DFT results

rev-vdW-DF2//r2SCAN+rVV10 predicts that the reaction O-Ni(C5H5)* + H2O → O-Ni(OH)* + CpH (co-reactant's ligand exchange; following O-H* + NiCp2 → O-Ni(C5H5)* + CpH; the grafted Ni is bonded to one O of the surface) on α-cristobalite SiO2(101) with 4.9 Q3 silanols (single Si-OH) per nm² (1.63 nm² supercell) (remark: not checked against measurements) has an adsorption energy before reaction (negative if bound) of -0.63 eV, a reaction energy from separated reactants to separated products of 0.95 eV, a reaction energy excluding product desorption (separated reactants to adsorbed products) of 0.39 eV and an E_des (product) of 0.57 eV.